Simulation summary

With r²SCAN, we obtain for LaMgSb (No. 139) a V/N of 28 Å^3/atom.